Computed values

Calculations on I at the Te position in CdCu₂S₂SiTe₂ (C2) (site fraction 1/8) with DFT (PBEsol) yield a calculated maximum gap around the Fermi energy of 0.487 eV and a calculated highest occupied to lowest unoccupied eigenvalue gap of 0.000 eV.

Calculations on Co substituting for Ga in hexagonal GaTe (P63/mmc) (1 in 16) with PBEsol+DMFT yield a largest long-lived d-shell local moment in the paramagnetic state of 2.592 μB and a largest instantaneous d-electron local moment of 2.706 μB.

Calculations on a (110) film of CaLaCuGa (about 10 Å thick) with DFT (r2SCAN) yield an electronic density of states near the Fermi level (within about 0.2 eV) of 0.502 states/eV per atom.

Calculations on Au₇Cd₂Ga₂ (C2/m) with DFT (PBEsol) yield an electronic density of states near the Fermi level (within about 0.4 eV) of 0.289 states/eV per atom and a maximum phonon frequency at Γ (simulation cell) of 170.2 cm^-1.

With DFT (LDA), we obtain for the (010) facet of MoNb₂W₂ (Fmm2) (9.0-Å-thick slab) a workfunction of 4.4 eV.

Calculations on a neutral H interstitial defect in AgCa₂In₅ (I4/mmm) (relative to the pure elements, supercell of 32 atoms) with rev-vdW-DF2 (remark: doubtful: it includes the strain energy of another functional's geometry) yield an E_form of 0.6 eV.

With r2SCAN+SOC, we obtain for GePt₂SrZn (I4̄m2) an electronic density of states near the Fermi level (within about 0.2 eV) of 0.500 states/eV per atom.

Calculations on CdCo₈Si₆Zn (R3) with PET-OMat-S (machine-learned potential) yield a Debye temperature derived from elastic moduli of 484.1 K.

With hybrid DFT (HSE06), we obtain for a neutral Cu vacancy defect in Cu₃Pd (P6₃/mmc) (supercell of 24 atoms, under palladium-rich conditions) (remark: doubtful: it includes the strain energy of another functional's geometry) an E_form of 1.0 eV.

With MS-PBEl, we obtain for BrNb₂Pt₂S₇ (Cm) (two solute atoms far from each other) (remark: doubtful: the average over energy may be far from the value at the Fermi level itself, and can even change the other way) an electronic density of states near the Fermi level (within about 0.4 eV) of 0.361 states/eV per atom.

Calculations on the (010) facet of InSb₃Se₆ (P2₁/m) (8.2-Å-thick slab) with optB86b-vdW (remark: doubtful: it includes the strain energy of another functional's geometry) yield a surface energy σ of 0.4 J m⁻².

Calculations on substitutional Hf (14-fold site) in A15 chromium metal (site fraction 1/32) with r2SCAN+SOC (remark: doubtful: it includes the strain energy of another functional's geometry) yield an energy of substitution of 1.4 eV.

With hybrid DFT (HSE06), we obtain for V substituting for Ta in Ta2Pd9Te (P4/mmm) (1 in 4) an electronic density of states near the Fermi level (within about 0.4 eV) of 0.245 states/eV per atom, a spin polarization near the Fermi level of 4.78 %, a total magnetization of the cell of 2.198 μB and a maximum spin magnetic moment on a single atom of 2.019 μB.

With r2SCAN+D3(BJ), we obtain for the (112̄0) facet of C₂TiV₂ (R3̄m) (7.3-Å-thick slab) an electronic density of states near the Fermi level (within about 0.2 eV) of 0.606 states/eV per atom.

Calculations on Sn substituting for Mg in Mg2YPt9 (P4/mmm) (1 in 4) with hybrid DFT (HSE06) yield an energy of substitution of 0.4 eV.

Calculations on Cu₄KNa₃S₄ (C2/m) with DFT (PBEsol) yield an average volume per atom of 19 A^3/atom.